Computed values

## amorphous Si3N4 with areal densities of 4.3 × 10¹⁴ NH2/cm² and 4.3 × 10¹⁴ NH/cm², C atom (in C6H10; bonded to 2 C, and to N of the surface) of reacted 3-hexyne (inserted into a surface Si-N bond), coverage = 0.86/nm2
HSE06 ΔSCF on r²SCAN+rVV10 geometries results
remark: not checked against measurements; one small patch, and a learned potential made the glass; the surface is metastable, as it has a lower form; other products may be lower
core-level C 1s binding-energy shift (relative to C bonded to 2 C in gaseous hexyne): -0.58 eV

## SiO2 (amorphous, 4.1 surface F per nm²), C atom (in C4H8O; bonded to H, O and C, and to O of the surface) of reacted butanal (inserted into a surface Si-O bond), coverage = 0.69/nm2
r²SCAN ΔSCF on r²SCAN+rVV10 geometries results
remark: not checked against measurements; one small patch, and a learned potential made the glass; the surface is metastable, as it has a lower form; other products may be lower
core-level C 1s binding-energy shift (relative to C bonded to H, O and C in gaseous butanal): 0.56 eV
initial-state part of the C 1s shift (relative to C bonded to H, O and C in gaseous butanal): 1.84 eV
final-state (screening) part of the C 1s shift (relative to C bonded to H, O and C in gaseous butanal): -1.28 eV

## surface-hydroxylated m-HfO2(-111) (2.3 OH_t and 2.3 OH_br per nm²), C atom (bonded to H, O and C, and to O of the surface) of intact adsorbed butanal, coverage = 0.76/nm2
r²SCAN ΔSCF on r²SCAN+rVV10 geometries results
remark: not checked against measurements; a bond of the surface opens
core-level C 1s binding-energy shift (relative to C bonded to H, O and C in gaseous butanal): -1.40 eV
initial-state part of the C 1s shift (relative to C bonded to H, O and C in gaseous butanal): 0.50 eV
final-state (screening) part of the C 1s shift (relative to C bonded to H, O and C in gaseous butanal): -1.90 eV

## SiO2 on 4H-SiC(0001) and (000-1) (model 2), C atom (bonded to 3 Si at 1.79 to 1.80 Å; 0.0 Å from the defect's centre; 0.8 Å into the 4H-SiC from the interface at the C face (000-1) of 4H-SiC) at a C dangling bond (backed by three Si) (charge -1; 0.8 Å into the 4H-SiC from the interface at the C face (000-1) of 4H-SiC) in a stack
r²SCAN ΔSCF on HSE06 geometries results
remark: atoms' shifts narrowly missed their lab check; one small model of the interface
C 1s XPS peak shift toward higher binding energy relative to the mean line inside defect-free 4H-SiC: -1.95 eV